Simulation summary

| Crystal | Symmetry | Case | Method | Result |
|---|---|---|---|---|
| La3Li2Sn2 | Immm | -1.2% biaxial strain in the (001) plane | vdW-DF2 | electronic DOS in a window of about ±0.2 eV centered on the Fermi energy 1.022 states/eV per atom |
| Au4Zn4Ge | I4/mmm | on the lattice of Au4Ag4Ge | HSE12s | electronic DOS in a window of about ±0.2 eV centered on the Fermi energy 0.259 states/eV per atom |
| Y2Pt3PdAl2 | P3m1 | -1.5% uniaxial strain along [0001], other dimensions held | MACE-MPA-0 (machine-learned potential) | strain energy per atom 2.369 meV/atom; uniaxial normal stress (compression negative) -2.673 GPa |
| Y3TiCo8 | R3m | - | PBEsol | magnetization M 0.47 μB/atom |
| Li2PdAl | F-43m | - | GW (G0W0@PBEsol) | theoretical E_gap 0.00 eV |
| Cs4Ag4Tl4BiSb3 | R3m | - | PET-OMat-S (machine-learned potential) | volume 38.2 Å^3/atom |
| AlAu5P | P4/mmm | - | PET-OMat-S (machine-learned potential) | elastic constant C44 13.23 GPa; Poisson's ratio (Voigt–Reuss–Hill average) 0.448; vL (polycrystal) 3.075 km/s; polycrystalline transverse sound velocity 0.945 km/s; Debye temperature (elastic) 122.4 K |
| HfTi2VO8 | C222 | - | SCAN | largest on-site spin moment 0.939 Bohr magnetons |
| cubic CsPbCl3 | - | +1% biaxial strain in the (001) plane | PBEsol | strain energy per atom 1.191 meV/atom; mean in-plane stress σ∥ (positive = tensile) 0.611 GPa |
| HfTiZn4Al6 | I-42m | - | PBEsol | heat of formation -0.12 eV atom⁻¹ |
| MgY2HfO6 | R-3 | - | SevenNet-l3i5 (machine-learned potential) | heat of formation -3.30 eV atom⁻¹ |
| CaMnSb2 | P4/nmm | +3% biaxial strain in the (001) plane, other dimensions held | PBEsol | largest on-site spin moment 3.541 Bohr magnetons; strain energy per atom 17.16 meV/atom; mean in-plane stress σ∥ (positive = tensile) 3.583 GPa |